Ba5In3 in I4/mcm was studied in r2SCAN+rVV10, where its ΔHf equals -0.45 eV per atom. In experiments on I3V (R-3), the formation enthalpy is -280.33 kJ/mol (hexagonal, 298 K). BiI3-type I₃V was studied in r2SCAN+rVV10, where its ΔHf equals -0.69 eV per atom. MnMo2O7 in R-3 was studied in PBE+U, where its ΔHf equals -2.05 eV per atom. Within r2SCAN meta-GGA, AsBiMg₂O₆ in Cmcm, #63 is found to have a ΔHf of -2.08 eV per atom.